| compound | space group | system | functional | remark | result |
|---|---|---|---|---|---|
| hexagonal elemental ruthenium (Ru) | P6_3/mmc, hexagonal | vacancy-mediated jump of one Ni solute atom into an adjacent vacant Ru site, migration path of 2.64 Å, initial-to-final site vector (0.33, 0.67, 0.5) in crystal coordinates | RPBE | not checked against measurements; not relaxed in its magnetic state | migration barrier 1.56 eV |
| CH3CH(CH2)CH3 adlayer on the Al-terminated RuAl (100) facet | - | periodic surface cell of 1.07 square nanometres | r²SCAN+rVV10//rev-vdW-DF2 | not checked against measurements | mean energy of formation per adsorbate from CH4(g) and H2(g) at 0.9 per nm² 2.22 eV; mean energy of formation per adsorbate from CH4(g) and H2(g) at 1.9 per nm² 2.18 eV; mean energy of formation per adsorbate from CH4(g) and H2(g) at 2.8 per nm² 2.13 eV; mean energy of formation per adsorbate from CH4(g) and H2(g) at 3.7 per nm² 2.16 eV; mean energy of formation per adsorbate from CH4(g) and H2(g) at 4.7 per nm² 2.41 eV; mean energy of formation per adsorbate from CH4(g) and H2(g) at 5.6 per nm² 2.80 eV |
| solid In(C5H7O3)3 (C5H7O3 has SMILES COC(=O)C=C(C)[O-]) | - | molecular crystal, space group P-1, 2 formula units per primitive cell, hypothetical packing copied from the Al analogue | r²SCAN-D4//rev-vdW-DF2 | the same calculation in rev-vdW-DF2 missed its lab check on differences between like compounds | E_sub (no ZPE or thermal corrections) 132.2 kJ mol⁻¹; ΔH_sub(298 K) estimated as ΔE_static − 2RT 127.2 kJ mol⁻¹; ΔE_disp (D4 part of the static sublimation energy) 80.1 kJ mol⁻¹ |
| pristine surface of amorphous InGaZnO4 | - | F atom (bonded to Ga of the surface; F-surface Ga 1.86 Å) of reacted NF3 (split into NO (with O from the slab, on O), F (on In and Zn) and 2 × F (on Ga)), coverage 0.86 × 10¹⁴ cm⁻² | r²SCAN ΔSCF on r²SCAN+rVV10 geometries | not checked against measurements; one small patch, and a learned potential made the glass; other products may be lower | chemical shift ΔE_b of the fluorine 1s binding energy relative to fluorine bonded to nitrogen in NF3 vapour -4.63 eV; initial-state part of BE(F 1s) − BE(1s of N-bonded F in NF3 gas) -2.78 eV; F 1s final-state shift (screening part only) vs. N-bonded F in NF3(g) -1.85 eV |
| ion-pair production in the gas phase (e + TaCl2 → TaCl⁺ + Cl⁻ + e) | - | - | B2GP-PLYP-D3(BJ)//ωB97X-D3(BJ) | not checked against measurements; a ground state's spin is unsure | thermodynamic threshold (T = 0 K) 9.06 eV |
| 4H-SiC(0001), with one H on each top Si atom | - | etch step (*C)3SiH + Br(g) → (*C)3Si• + HBr(g) (Br• taking H), 0.98 nm² cell | HSE06-D3(BJ)//r²SCAN+rVV10 with a ωB97M-V cluster correction | not checked against measurements; on the hexagonally stacked one of this polytype's two terraces; without the halogen atom's spin-orbit coupling | adsorption energy of the pre-reaction complex (negative if exothermic) -0.29 eV; E_rxn (non-interacting products minus non-interacting reactants) 0.28 eV |
| wurtzite AlN co-doped with Mg (16.7% of cation sites) and Si (16.7% of cation sites) | - | (0001) film, in-plane biaxial strain +1%, a single quasi-random Al32Mg8Si8N48 configuration | HSE06 on r²SCAN+rVV10 geometries | this method missed its lab check | calculated E_gap (counting any defect levels) 4.22 eV |
| one Nb atom on substrate-free graphene with a V_6 hole (one C6 ring removed) and one H attached to each of its 6 rim atoms | - | - | rev-vdW-DF2 on r²SCAN+rVV10 geometries | the same calculation in r2SCAN+rVV10 missed its lab check; a lower state that displaces an atom of the sheet isn't counted | E_ads at the most favorable site, referenced to the isolated atom, positive for binding 2.32 eV; energy change from an adatom on the pristine sheet to the most stable site -0.85 eV |